With r²SCAN, we obtain for Ba3Ir4Zn4 (I-43m) a reflectance (λ = 450 nm) of 47 %, a reflectance (λ = 550 nm) of 59 %, a reflectance (λ = 633 nm) of 62 % and a reflectance (λ = 650 nm) of 63 %.